Computed values

TaMo2B2(100) surface (P4/mbm), 12.1 Å thick layer
functional: r2SCAN
surface energy σ: 3.0 J/m2

Hf2ZrNi(100) surface (Pnma), 8.8 Å thick layer
functional: PBEsol
surface energy σ: 2.0 J/m2

Zr2TiN(010) surface (Immm), 6.1 Å thick layer
functional: vdW-DF-C09
remark: doubtful: it includes the strain energy of another functional's geometry
surface energy σ: 2.3 J/m2

LiScPdGe(110) surface (F-43m), 6.6 Å thick layer
functional: r2SCAN
surface energy σ: 1.2 J/m2

Ba4SbTe2Cl(100) surface (I4/mmm), 13.7 Å thick layer
functional: HSE06
surface energy σ: 0.3 J/m2

ordered LaIn0.25Ga0.75(11-20) surface (R-3m), 10.6 Å thick layer
functional: HSE06
remark: doubtful: it includes the strain energy of another functional's geometry
surface energy σ: 0.9 J/m2

MgRh2Al(110) surface (P4/mmm), 8.5 Å thick layer
functional: PBEsol
surface energy σ: 2.1 J/m2

Ba2Ta2O7 (C2/m), (110) surface, 18.6 Å film
functional: MACE-MPA-0 (machine-learned potential)
surface energy σ: 0.5 J/m2

MgY5Sc4(110) surface (P4/mmm), 7.3 Å thick layer
functional: HISS
remark: doubtful: it includes the strain energy of another functional's geometry
surface energy σ: 1.1 J/m2

Ta5W(010) surface (Cmmm), 20.8 Å thick layer
functional: BEEF-vdW
remark: doubtful: it includes the strain energy of another functional's geometry
surface energy σ: 2.6 J/m2

CdGa2SnO6(001) surface (C2/c), 8.3 Å thick layer
functional: HSE06
surface energy σ: 1.1 J/m2

Y2ScIn2(100) surface (P4/mbm), 15.6 Å thick layer
functional: HSE06
remark: doubtful: it includes the strain energy of another functional's geometry
surface energy σ: 1.4 J/m2

CaSc2Pt3(110) surface (P4/mmm), 9.2 Å thick layer
functional: HISS
remark: doubtful: it includes the strain energy of another functional's geometry
surface energy σ: 1.1 J/m2

Ra2LuMoO6(110) surface (Fm-3m), 5.9 Å thick layer
functional: PET-MAD-S 1.6 (machine-learned potential)
surface energy σ: 1.3 J/m2

Mg2Ir3Sb(10-10) surface (P-3m1), 11.5 Å thick layer
functional: r2SCAN
surface energy σ: 1.6 J/m2

Pt5Ni4Cu(110) surface (P4/mmm), 3.8 Å thick layer
functional: HSE06
remark: doubtful: it includes the strain energy of another functional's geometry
surface energy σ: 2.0 J/m2

Ti3Cu (P4/mmm), (110) surface, 4.0 Å film
functional: r2SCAN+rVV10
surface energy σ: 2.0 J/m2

BaAuAgGe2(100) surface (I-4m2), 9.1 Å thick layer
functional: HSE06
remark: doubtful: it includes the strain energy of another functional's geometry
surface energy σ: 0.7 J/m2

VCrRuGa (F-43m), (110) surface, 8.4 Å film
functional: SCAN+rVV10
remark: doubtful: it includes the strain energy of another functional's geometry
surface energy σ: 2.5 J/m2

CsLaSTe(11-20) surface (R3m), 11.2 Å thick layer
functional: r2SCAN+SOC
remark: doubtful: it includes the strain energy of another functional's geometry
surface energy σ: 0.5 J/m2

Ag2SiS3 (Cmc21), (100) surface, 17.1 Å film
functional: LAK
remark: doubtful: it includes the strain energy of another functional's geometry
surface energy σ: 0.2 J/m2

MnFe4Co(11-20) surface (P3m1), 3.6 Å thick layer
functional: PBEsol
remark: doubtful: a missing or small moment may come from starting with too little spin, or none
surface energy σ: 3.9 J/m2

BaTlSb(11-20) surface (P63mc), 9.7 Å thick layer
functional: r2SCAN
surface energy σ: 0.4 J/m2

Zr5Zn4Ga(110) surface (P4/mmm), 6.5 Å thick layer
functional: PBEsol
surface energy σ: 1.7 J/m2